Simulation summary

At the DFT-PBEsol level, rhombohedral Co2TiSnO6 (space group R3, No. 146) (remark: doubtful: it includes the strain energy of another functional's geometry) shows a ΔH_mix relative to CoTiO3 (R-3) and CoSnO3 (R-3) of 30.81 meV per atom.